Computed values

compound	space group	system	method	remark	result
Ir2PdZn4	I4/mmm	neutral Pd interstitial, 28-atom cell	DFT (r2SCAN)	-	maximum displacement of a host atom from its unrelaxed position 0.090 Å
Br6LaNaSr	P3	neutral bromine monovacancy (V_Br) (next to 8 Br, 1 La, 1 Na and 2 Sr), 27-atom supercell	DFT (r2SCAN)	-	total spin moment per cell 1 μ_B; maximum local spin moment 0.296 μ_B
AlN5Sc4	I4/m	cadmium substituting for scandium (Cd_Sc), on 1 of 12 sublattice sites	DFT (LDA)	doubtful: it includes the strain energy of another functional's geometry	ΔE_sub 6.79 eV
Hf2MnO3	P-62c	-	hybrid DFT (HSE06)	-	total magnetic moment per atom 0.52 μ_B/atom
Ta3O7F	Cmmm	(010) surface, 5.3 Å film	HISS	-	calculated lowest direct bandgap 4.685 eV
AlPbTi6	P-3m1	-	PET-OMAD-S (machine-learned potential)	-	single-crystal elastic constant C11 136.3 GPa; single-crystal elastic constant C12 126.1 GPa; single-crystal elastic constant C13 68.30 GPa; single-crystal elastic constant C33 195.0 GPa; single-crystal elastic constant C44 33.86 GPa; Γ-point frequency of the computational cell's topmost phonon branch 309.6 cm^-1
Nb2Pd5Ru	Pbam	neutral ruthenium-on-niobium antisite defect (Ru_Nb), supercell size: 32 atoms, reference: pure elements	r²SCAN-L	doubtful: it includes the strain energy of another functional's geometry	energy of formation 2.42 eV
Hf2Au3Cu	P4mm	(110) surface, 9.8 Å film	HISS	-	calculated band gap 0.00 eV
MoW3Zr6	Amm2	-	DFT (r2SCAN)	-	density 10.03 g cm⁻³; mean distance to the closest neighbouring atom 2.837 Å; unit-cell parameter a 4.794 Å; b-axis lattice constant 4.795 Å; c lattice constant 17.21 Å; avg. distance from W to its 8 NNs 2.890 Å
BaSrTe2	R3m	(11-20) slab, 4.7-Å-thick slab	DFT-PBEsol	-	surface energy per unit area 0.48 J/m²
Se4TiZr	P2/m	sodium substituting for titanium (Na_Ti), doped with 25% sodium	r²SCAN+rVV10	-	unit-cell parameter a 5.978 Å; b-axis lattice constant 3.739 Å; c lattice constant 6.434 Å; average distance from the dopant site to its 6 nearest neighbors 2.840 Å; lattice volume change on a per-atom basis 0.562 %
Cs2F4O2Os	C2/m	-	hybrid DFT (HSE06)	doubtful	calculated widest gap in the density of states around EF 3.162 eV
In2Ru	P4/mmm	-	DFT (r2SCAN)	-	unit-cell parameter a 4.555 Å; c lattice constant 3.045 Å; density 8.693 g cm⁻³; mean distance to the closest neighbouring atom 2.739 Å; avg. distance from In to its 10 NNs 2.993 Å
Sc5Se5Si	C2/m	-	vdW-DF2	-	density of states within about 0.4 eV of the Fermi energy 0.273 states/eV per atom
Hf5MoSi4	P4/m	neutral hafnium self-interstitial (Hf_i), 30-atom supercell	optB88-vdW	-	density of states within about 0.4 eV of the Fermi energy 0.513 states/eV per atom
Zr2PtNiGe4	Pm	Ga substituting for Ge (next to 2 Ni and 1 Pt), 1 in 16	DFT (LDA)	doubtful: it includes the strain energy of another functional's geometry	ΔE_sub -0.13 eV